Calculated properties

With r2SCAN, we obtain for Na4Pu3SbS8 (space group R-3m) a net magnetic moment of 0.94 μB/atom.

With r2SCAN+U+rVV10, we obtain for Cl6 Cs3 Mn1 (space group I4/mmm, No. 139) a net magnetic moment of 0.00 μB/atom.